1. CrPm<sub>6</sub>Si<sub>2</sub>S<sub>14</sub> in P1: r²SCAN mean Bader charge on promethium atoms 1.98 e, mean Bader charge on chromium atoms 1.20 e, mean Bader charge on silicon atoms 2.72 e, mean Bader charge on sulfur atoms -1.32 e